When CdZnNaKSbAs [P3m1] is calculated with PBEsol, the energy of formation is -0.33 eV/atom.